Simulation summary

Within r²SCAN, Ca5V4O15 in P1 is found to have a crystallographic density D_x of 3.78 g/cm^3 and an E_coh per atom of 5.96 eV atom⁻¹.